α-cristobalite SiO2(101) with 4.9 single silanols per nm², band of the O-H stretch of weakly hydrogen-bonded OH bonded to Si (the higher in wavenumber of 2 such; one mode per cell) at the reacting site after the step Mg-O-H* + HfCl4 → Mg-O-HfCl3* + HCl (earlier: MgCp2 binds at O-H and loses Cp as CpH, then H2O replaces the grafted group's Cp with OH, releasing CpH), 1.6 nm² cell
functional: rev-vdW-DF2
remark: such values missed their lab check in r2SCAN+rVV10; the product may have lower forms
harmonic vibrational frequency: 3649 1/cm

ZnF2(110), top Zn atom (originally bonded to 5 F) carrying 2 NMe3, 1.65 nm² cell
functional: r2SCAN+rVV10
remark: a state may be metastable
Bader partial charge on the zinc atom: 1.37 e
total net charge on the ligands (Bader): 0.32 e
outward atomic displacement of Zn: 2.45 angstrom
bond length from the Zn atom to its nearest bonded surface atom: 1.95 angstrom
number of surface bonds retained by the Zn atom: 3